With r²SCAN+rVV10, we obtain for a full inhibitor layer of aniline (bound by aniline → C6H6N* + ½ H2) on bare TaN(100) (cubic, distorted) (1.54 nm² cell, 3.9 molecules per nm²) (remark: this method missed its lab check on layers' densities and losses; its electronic state is in doubt) a mean reaction energy per molecule of -1.98 eV.